First-principles data

| Formula | System | Functional | Remark | Stable defect charge from VBM to CBM of amorphous InGaZn$_4$O$_7$ [e] |
|---|---|---|---|---|
| oxygen vacancy near the a-Al$_2$O$_3$/a-InGaZn$_4$O$_7$ interface | site in the amorphous Al$_2$O$_3$ film, 1.3 Å off interface 2, bonds to 2 aluminum and 1 indium | TASK | one site in one model; shallow levels aren't counted; includes a wider rearrangement of the stack; a lower structure may be missing | 2 |